First-principles data

## MgZnO2(Pmc21):In_Zn 6.25%, 1.3×10²¹ cm⁻³, chemically ordered alloy, periodic neutral impurities, r2SCAN lattice of the undoped host, spin-orbit coupling neglected
TASK on r2SCAN geometries results
remark: not checked against measurements
unfolded spectral weight at the Fermi level: 69 %
site-projected band weight on In (Fermi surface): 22 %
projected weight of the undoped band on the atom to be replaced, at the Fermi surface: 2.1 %